Computed values

Compound & Symmetry & System & Functional & Remark & Result & experiment \\
\hline
cubic CsSnI3 & Pm-3m & -0.8% biaxial strain in the (111) plane & PBEsol & - & mean biaxial stress (tension positive) -0.157 GPa & - \\
L12 Pd$_{3}$Ti & - & - & PBEsol & doubtful & density of states N(E) averaged over approximately E$_{F}$ ± 0.2 eV 0.324 states/eV per atom & - \\
HfRbCsI$_{6}$ & F-43m, #216 & - & PBEsol & doubtful & directional harmonic mean hole mass ⟨1/m$_{h}$*⟩⁻¹ 0.777 m_0 & - \\
Hf$_{2}$SrPbO$_{6}$ & P4mm, #99 & - & GW (G0W0 from PBE) & - & theoretical band-gap energy 3.79 eV & - \\
NiY$_{4}$Mg & F-43m, #216 & - & PBE & - & enthalpy of formation -0.21 eV/atom & - \\
rock-salt strontium telluride & - & - & LDA & - & bulk modulus B$_{0}$ 39 GPa & bulk modulus = 40 GPa \\
ZnCd$_{3}$S$_{3}$Se & Pm, #6 & +2.25% uniaxial strain along [010] & r2SCAN & - & atomic volume 24.9 Å^3/atom & - \\
LiPt$_{3}$ & Pm-3m, #221 & - & PBE & doubtful & mean Fermi speed 5.176 10⁵ m/s & - \\